At the r2SCAN meta-GGA level, TiPd4 in I4/m shows a formation energy of -0.49 eV per atom.
At the DFT (PBEsol) level, tetragonal In2Al2SbAs3 in P-4m2 shows a lowest optical phonon at the zone centre (negative if imaginary) of 34.52 cm⁻¹.